Compound & Space group & Method & Result \\
\hline
orthorhombic BiEuSb & Cmcm, No. 63 & r2SCAN+rVV10 & density of states at the Fermi energy including spin-orbit interaction 0.47 per eV per atom \\
MnSbO4 & Cmmm & r²SCAN & mean Mn spin magnetic moment including the spin polarization it induces 3.94 μB \\
scheelite-type silver perrhenate & - & r²SCAN & average Bader volume per Ag atom 17.7 Å³; average Bader volume per Re atom 10.5 Å³; average Bader volume per O atom 13.8 Å³ \\
trigonal Zn₈Zr₃Sc & P3m1, No. 156 & r²SCAN & Sc 3d partial density of states at the Fermi level per eV per Sc atom 1.10; Zr 4d partial density of states at the Fermi level per eV per Zr atom 1.08; Zn 3d partial density of states at the Fermi level per eV per Zn atom 0.014 \\
monoclinic InYBr₆ & C2, No. 5 & r2SCAN+rVV10 & DOS effective mass m*_DOS (holes) 2.8 m0; 300 K effective density of valence-band states NV 1.2e+20 cm⁻³; energy offset between the first and second valence bands 0.08 eV \\
orthorhombic Bi₂PdFr₂ & Cmcm, No. 63 & r2SCAN+rVV10 & Pd 4d PDOS per atom integrated over occupied states 9.4; occupied Pd 4d band center relative to the valence band maximum -1.97 eV; Bi 6s PDOS per atom integrated over occupied states 1.8; occupied Bi 6s band center relative to the valence band maximum -10.22 eV; Bi 6p PDOS per atom integrated over occupied states 3.7; occupied Bi 6p band center relative to the valence band maximum -1.51 eV \\
monoclinic FeSO₃·3H₂O & P2₁/c, No. 14 & r2SCAN+U+rVV10 & largest sphere-integrated spin magnetic moment 3.46 μB; mean spin splitting ⟨ΔEs⟩ of the filled bands (topmost 1 eV) 0.008 eV; avg. spin splitting (CBM to CBM + 1 eV) 0.005 eV; energy of the most stable non-altermagnetic spin configuration with respect to the most stable altermagnetic one 0.0 meV per magnetic atom \\
orthorhombic Ir₂RhFe₂Y₂B₄ & Fmmm, No. 69 & r²SCAN & density of states at the Fermi energy including spin-orbit interaction 0.50 per eV per atom; cohesive energy per atom with spin-orbit coupling (SOC) 6.05 eV atom⁻¹ \\
orthorhombic La₄C₂Cl₅ & Immm, No. 71 & r2SCAN+rVV10 & C11 85.7 GPa; C12 43.1 GPa; C13 6.9 GPa; C22 87.4 GPa; C23 19.9 GPa; C33 105 GPa \\
monoclinic V₂HfSe₆ & C2/m, No. 12 & r2SCAN+rVV10 & heat of formation -1.0 eV atom⁻¹ \\
monoclinic potassium hexachlorotungstate(IV) & C2/m, No. 12 & r2SCAN+U+rVV10 shifted to the HSE06 gap & long-wavelength refractive index 1.91; electronic dielectric constant 3.66; refractive index at 589 nm 2.00; optical birefringence (λ → ∞) 0.041; 589 nm birefringence 0.071; direct absorption onset at α = 1 μm⁻¹ 1.53 eV \\
cubic GaInZn & F-43m, No. 216 & r²SCAN & volume-specific absorption cross-section σ_abs/V of a small sphere in H₂O (400–700 nm) 7.4 μm²/μm³; volume-specific absorption cross-section σ_abs/V of a small sphere in H₂O (700–1350 nm) 2.0 μm²/μm³ \\
orthorhombic AuNb₂B₂ & Cmmm, No. 65 & r²SCAN & Nb 4d partial density of states at the Fermi level per eV per Nb atom 0.69; Au 5d partial density of states at the Fermi level per eV per Au atom 0.13; B 2p partial density of states at the Fermi level per eV per B atom 0.059 \\
Zr4Ga3Ge & Pmm2 & r²SCAN & imaginary dielectric function ε2 (interband only) at 0.5 eV 22; imaginary dielectric function ε2 (interband only) at 0.75 eV 25; imaginary dielectric function ε2 (interband only) at 1 eV 21; imaginary dielectric function ε2 (interband only) at 1.25 eV 17; imaginary dielectric function ε2 (interband only) at 1.5 eV 17; imaginary dielectric function ε2 (interband only) at 2 eV 17 \\
rhombohedral GaZnAg₂Sc₄ & R-3m, No. 166 & r²SCAN & Vzz(Ga) 0.06 ×10²¹ V/m²; gallium electric field gradient (EFG) asymmetry parameter 0.00; unsigned quadrupole coupling constant (QCC) of Ga 0.256 MHz; highest-frequency Ga NQR line 0.128 MHz \\
rhombohedral MgGeTe₂ & R-3m, No. 166 & r2SCAN+rVV10 & hydrostatic pressure coefficient of the energy gap -47.6 meV/GPa; calculated V(dE_g/dV) 2.52 eV; calculated derivative of the smallest direct gap with respect to ln V -0.13 eV; modulus of hydrostatic compression 53.0 GPa \\
rhombohedral PaMn₂AgO₆ & R3, No. 146 & r2SCAN+U & Ag 4d PDOS per atom integrated over occupied states 9.9; occupied Ag 4d band center relative to the valence band maximum -1.71 eV; Mn 3d PDOS per atom integrated over occupied states 4.9; occupied Mn 3d band center relative to the valence band maximum -3.84 eV; Pa 6d PDOS per atom integrated over occupied states 1.6; occupied Pa 6d band center relative to the valence band maximum -4.76 eV \\
tetragonal GaIn₃Rh₄ & P4/mmm, No. 123 & r²SCAN & Ga 4s PDOS per atom integrated over occupied states 1.0; DOS-weighted average of E − EF over occupied Ga 4s states -7.80 eV; Ga 4p PDOS per atom integrated over occupied states 2.0; DOS-weighted average of E − EF over occupied Ga 4p states -4.37 eV \\
cubic IrRhFeMg & F-43m, No. 216 & r²SCAN & Fe 3d partial density of states at the Fermi level per eV per Fe atom 0.21; Rh 4d partial density of states at the Fermi level per eV per Rh atom 0.41; Ir 5d partial density of states at the Fermi level per eV per Ir atom 0.45 \\
HoAl & Pbcm & r²SCAN & C44 46.7 GPa; C55 36.5 GPa; C66 57.3 GPa \\
monoclinic PaTl₂Cl₇ & C2/c, No. 15 & r2SCAN+rVV10 & ΔE_hull 0.0 meV/atom; cohesive energy Ec 3.89 eV atom⁻¹; ρ_calc 5.41 g/cm3; ΔEf with SOC -1.783 eV atom⁻¹ \\
monoclinic UCu₂Na₂Te₄ & C2/m, No. 12 & r2SCAN+rVV10 & mean net atomic charge of Na from Bader analysis 0.86 e; mean net atomic charge of Cu from Bader analysis 0.19 e; mean net atomic charge of U from Bader analysis 1.70 e; mean net atomic charge of Te from Bader analysis -0.95 e \\
LaRhAl & Pnma & r²SCAN & heat of formation -0.9 eV atom⁻¹ \\
orthorhombic In₂AgLa & Cmcm, No. 63 & r²SCAN & colour parameter L* 81; colour parameter a* 0.00; b* value 5; C* 5 \\